formula; space group; case; method; remark; result
La-Th-Bi compound La4ThBi5; #87; -; r²SCAN+rVV10; 100% if the elements aren't told apart; share of the equilibrium shape on its main form of face 66 %
La2Ni2Au; Cmmm; (010) surface; the study of adsorption in HSE06 (starting from r²SCAN's structures); -; "adsorption energy of OH by HSE06 -1.06 eV; adsorption energy of Cl by HSE06 -2.12 eV; adsorption energy of Cl less that of OH by HSE06 -1.059 eV"
indium gallium telluride InGaTe3; #9; (1 1 -1) surface; r²SCAN; perhaps lowered by a distortion; surface energy 0.38 J/m²
Zn4Se3S; R3m; -; r²SCAN+rVV10; no self-trapped carrier was found; hole self-trapping energy 0.00 eV